Simulation summary

Q: What does HSE06 hybrid DFT give for extra O atom at an interstitial site near the amorphous HfO$_2$/amorphous InGa$_3$Zn$_2$O$_8$ interface (0.0 Å from interface 2 on the amorphous HfO$_2$ side, 2 O neighbours at q = +2, 2 Hf, 1 In and 1 Zn neighbours at q = -2) (remark: one site in one model; a metastable level; includes a wider rearrangement of the stack; the defect moves or rebonds away from this site; not converged with the cell's size; this method missed its lab check)?
A: The trap energy E$_T$ − E$_V$ for the 0/-1 transition, with respect to the a-InGa$_3$Zn$_2$O$_8$ valence band is 2.02 eV, the separation between the amorphous InGa$_3$Zn$_2$O$_8$ conduction-band edge and the 0/-1 trap level, E$_C$ − E$_t$ is 0.84 eV, the trap energy E$_T$ − E$_V$ for the 0/-1 transition, with respect to the a-HfO$_2$ valence band is 1.95 eV, the separation between the amorphous HfO$_2$ conduction-band edge and the 0/-1 trap level, E$_C$ − E$_t$ is 3.60 eV, the trap energy E$_T$ − E$_V$ for the -1/-2 transition, with respect to the a-InGa$_3$Zn$_2$O$_8$ valence band is 1.52 eV and the separation between the amorphous InGa$_3$Zn$_2$O$_8$ conduction-band edge and the -1/-2 trap level, E$_C$ − E$_t$ is 1.34 eV.